r2SCAN+rVV10 gives the H interstitial (H_i) in Cd4TeSe3 (space group P-43m) a ΔV_rel(H_i) of 20.8 Å³ and a H-induced change in net cell magnetic moment (one atom added) of 0.00 μ_B. DFT-r2SCAN predicts that interstitial H in ScHf6N8 (space group Fm-3m) has a ΔV_rel(H_i) of 2.0 Å³ and a H-induced change in net cell magnetic moment (one atom added) of 0.00 μ_B. DFT-r2SCAN predicts that the H interstitial (H_i) in Ruddlesden–Popper Ba3Zr2O7 has a ΔV_rel(H_i) of 5.7 Å³ and a H-induced change in net cell magnetic moment (one atom added) of 0.00 μ_B. DFT-r2SCAN gives interstitial H in ThFeAsN (space group P4/nmm) a ΔV_rel(H_i) of 2.6 Å³ and a H-induced change in net cell magnetic moment (one atom added) of 0.97 μ_B.